Calculated properties

gaseous SiO(OH), name: hydroxooxosilicon by binary-encounter-Bethe (BEB) theory on G0W0 levels//ωB97X-D3(BJ) (remark: not checked against measurements) => electron-impact ionization rate coefficient (Maxwellian electrons, kT = 2 eV) 1.1e-16 m³/s, electron-impact ionization rate coefficient (Maxwellian electrons, kT = 3 eV) 1e-15 m³/s, electron-impact ionization rate coefficient (Maxwellian electrons, kT = 5 eV) 7.5e-15 m³/s, electron-impact ionization rate coefficient (Maxwellian electrons, kT = 10 eV) 4.1e-14 m³/s
ferroelectric t-PbTiO3(001) (space group P4mm) between O-terminated IrO2(110) electrodes in short circuit, 11 cation planes thick, ending in PbO, rutile IrO2 strained to fit the film, single domain by LDA on r²SCAN+rVV10 geometries (remark: the same calculation in r2SCAN+rVV10 missed its lab check; an electrode reconstructed; an interface reacted; includes any change in the interface's bonding) => change in the electron barrier on polarization switching (pointing away from the electrode minus toward it) 0.34 eV
otherwise H-covered Si(110), band of the Si-H stretch of SiH bonded to three Si (2 modes per cell) beside the reacting site before the step PH3(g) → PH2* + H* (at two bonded surface atoms (bare Si and bare Si)), 1.3 nm² cell by DFT (PBEsol) => mean length of the stretching bonds 1.509 Å
monoclinic B4C in No. 8, Mn interstitial (Mn_i) by hybrid DFT (HSE06) (remark: a lower state may be missing; this method missed its lab check on levels) => emission width at 300 K (hole capture at charge 0) 0.35 eV
gaseous YH2(NH2), name: amidodihydridoyttrium by binary-encounter-Bethe (BEB) theory on G0W0 levels//ωB97X-D3(BJ) (remark: not checked against measurements) => total electron-impact ionization cross section at 10 eV 0.269 Å², total electron-impact ionization cross section at 12 eV 1.43 Å², total electron-impact ionization cross section at 15 eV 3.09 Å², total electron-impact ionization cross section at 20 eV 5.26 Å², total electron-impact ionization cross section at 30 eV 7.57 Å², total electron-impact ionization cross section at 50 eV 9.13 Å²
rock-salt MgO, N–Na defect pair (N_O–Na_Mg), charge 0, spin 1, about C2v symmetry, nucleus: N with 5 Mg at 2.19 to 2.22 Å and 1 Na at 2.24 Å, part of the defect and with the most spin by PBEsol on HSE06 geometries => isotropic ¹⁴N hyperfine coupling a 10.0 MHz, axial ¹⁴N hyperfine coupling b (A∥ = a + 2b) -16.3 MHz, quadrupole coupling eQVzz/h of ¹⁴N -6.06 MHz, net spin on the atom (in its Voronoi cell) 1.362 electrons
Ta diffusion along the (11-21)[1-100] symmetric tilt grain boundary in hcp Ru by RPBE (remark: the same calculation in r2SCAN missed its lab check) => migration barrier of the pair of substitutional Ta and a vacancy on Ru sites (along [1-100]) 1.46 eV, migration barrier of the pair of substitutional Ta and a vacancy on Ru sites (along [11-2-6]) 1.46 eV
gaseous GeH2Ph, name: dihydrido(phenyl)germanium by binary-encounter-Bethe (BEB) theory on G0W0 levels//ωB97X-D3(BJ) (remark: not checked against measurements) => electron-impact ionization rate coefficient (Maxwellian electrons, kT = 2 eV) 8.8e-16 m³/s, electron-impact ionization rate coefficient (Maxwellian electrons, kT = 3 eV) 5.7e-15 m³/s, electron-impact ionization rate coefficient (Maxwellian electrons, kT = 5 eV) 3.2e-14 m³/s, electron-impact ionization rate coefficient (Maxwellian electrons, kT = 10 eV) 1.5e-13 m³/s
hydroxylated monoclinic HfO2(-111), with 2.3 terminal OH and 2.3 bridging OH per nm², N atom (bonded to 2 C and W, and to Hf of the surface; one of 2 alike) of intact adsorbed W(NtBu)2(NMe2)2, coverage 0.57 per nm² by r²SCAN ΔSCF on r²SCAN+rVV10 geometries (remark: its lab check passed, but had no case like this; at best metastable, as a reacted form is lower) => core-level N 1s binding energy (from the vacuum level of the adsorbate-free surface, calibrated to one measured line) 403.01 eV
hydroxylated (101) surface of α-cristobalite SiO2, 4.9 OH nm⁻², all single silanols, reaction O-V(NMe2)3* → O-V(NMe2)(NMeCH2)* + HNMe2 (hydrogen transfer between ligands; following O-H* + V(NMe2)4 → O-V(NMe2)3* + HNMe2; the grafted V is bonded to one O of the surface), 1.63 nm² surface cell by transition-state theory on rev-vdW-DF2//r²SCAN+rVV10 (remark: not checked against measurements; the reference surface isn't in its lowest form) => log10 of the rate constant of crossing the barrier in s⁻¹ (from the start of the path, 100 °C) -7.6, log10 of the rate constant of crossing the barrier in s⁻¹ (from the start of the path, 200 °C) -3.3, log10 of the rate constant of crossing the barrier in s⁻¹ (from the start of the path, 300 °C) -0.5, log10 of the rate constant of crossing the barrier in s⁻¹ (from the start of the path, 400 °C) 1.4
hexagonal tantalum nitride (TaN) in No. 189, diffusion of interstitial Re by DFT (r2SCAN) (remark: not checked against measurements) => migration barrier (along [001]) 2.48 eV, migration barrier (in all three dimensions) 3.11 eV
aqueous-phase scission of the germanium–silicon bond in Ge(SiH3)(OH)2-SiH3 (a molecular model for SiGe) by the HF2⁻ ion, microsolvated by 6 extra waters, 1 mol/L etchant, associative route by ωB97M-V/SMD//B3LYP-D4 (remark: this method missed its lab check; no saddle was found, so a constrained structure stands in for it) => Gibbs energy of the first transition state relative to the separated reactants (Ge-F forms, 25 °C) 63.3 kJ/mol
free-standing (111) slab of polar orthorhombic (Pca21) HfO2 with 6 cation layers, polar axis c, with 1 × (OH⁻ added on the positive face and H⁺ added on the negative face), doped with 1 Ti for Hf per 45 Å² cell, dopants in the outermost cation layer at the polarization's negative face by PBEsol on r²SCAN+rVV10 geometries (remark: the same calculation in r2SCAN+rVV10 missed its lab check) => segregation energy from the film's middle (negative if favorable) -0.267 eV per Ti
orthorhombic-phase Hf0.5Zr0.5O2 layer contacted on both sides by tungsten (001), O atom (bonded to 1 Hf at 2.06 Å, 2 Zr at 2.20 to 2.21 Å and 1 La at 2.59 Å; bonded to the added La; 3.7 Å into the orthorhombic Hf0.5Zr0.5O2 from the electrode's outer plane that the polarization points towards) at La on Hf's site (2.4 Å into the orthorhombic Hf0.5Zr0.5O2 from the electrode's outer plane that the polarization points towards) in a stack by LAK ΔSCF on r²SCAN geometries (remark: atoms' shifts narrowly missed their lab check; one small model of the interface; the shift's zero is unsure by a few tenths of an eV) => core-level O 1s binding-energy shift (relative to the mean line 3 to 5.5 Å from the metal in the orthorhombic Hf0.5Zr0.5O2 without the defect) -0.13 eV
amorphous Ga-Zn oxide (Ga:Zn = 1:1), Zn atom (bonded to 4 O; 3.71 Å from the defect) at an O vacancy with one H 2.2 Å away (charge -1; as H on metal; the missing O was bonded to 1 Ga and 3 Zn; the metals nearest to the vacant site are Zn at 1.5 Å, Zn at 1.9 Å, Zn at 2.1 Å, Ga at 2.3 Å and Ga at 3.4 Å) by DFT (r2SCAN) (remark: not checked against measurements; a learned potential made the glass; the structure isn't a minimum in HSE06; metals trap two of the electrons; without the cell's charged background, about 0.2 eV higher per unit of positive charge; with the core hole its sign may differ) => initial-state Zn 1s binding-energy shift (relative to its element's mean in the defect-free film) 0.13 eV, initial-state Zn 1s binding-energy shift (relative to the same atom without the defect) -0.07 eV
amorphous In-Ga oxide (In:Ga = 1:2), O atom (neighbours Ga at 1.87 Å (which has 5 O), Ga at 1.88 Å (5 O), In at 2.07 Å (6 O); 3.24 Å from the defect) at an O vacancy holding one H (charge +1; as H on metal; the missing O was bonded to 2 In and 1 Ga; nearest metals Ga at 1.9 Å, In at 2.7 Å, Ga at 3.0 Å, Ga at 3.2 Å and In at 3.2 Å) by r²SCAN ΔSCF (remark: not checked against measurements; a learned potential made the glass; without the cell's charged background, about 0.2 eV higher per unit of positive charge) => core-level O 1s binding-energy shift (relative to its element's mean in the defect-free film) -0.99 eV